Simulation summary

| formula | symmetry | functional | theoretical least direct gap [eV] |
|---|---|---|---|
| Y2Hf3N6 (yttrium hafnium nitride) | C2/m | hybrid DFT (HSE06) | 2.01 |